Simulation summary

(11-20)-oriented trigonal Sr2Ag2PBi surface (#156), 9.3 Å thick by DFT (r2SCAN) -> electron affinity 3.02 eV
InAl3N2As2 (P3m1), (11-20) surface, 9.1 Å film by hybrid DFT (HSE06) -> electron affinity 4.28 eV
(110)-oriented tetragonal MgHfNi2Bi2 surface (#122), 4.4 Å thick by DFT-PBEsol -> electron affinity 3.87 eV
monoclinic ordered In0.5Ga0.5Se (#12), two-dimensional structure, 1-layer by SCAN+rVV10 -> electron affinity 4.08 eV
wolframite-type MgWO4 (P2/c), (001) surface, 7.4 Å film by DFT-PBEsol -> electron affinity 4.12 eV
(001)-oriented orthorhombic Pb2CdS3 surface (#63), 11.7 Å thick by MS1 -> electron affinity 3.19 eV
(100)-oriented orthorhombic PbCd4Te5 surface (#44), 6.9 Å thick by DFT (r2SCAN) -> electron affinity 3.68 eV
(100)-oriented tetragonal K2MgSnTe4 surface (#121), 8.6 Å thick by PBEsol+D3(BJ) -> electron affinity 4.11 eV